KMo3S3 (space group P6_3/m, hexagonal), wavelength: 633, thickness: 10
functional: r2SCAN+rVV10
contrast of the reflectance between polarisations at 633 nm: 8 points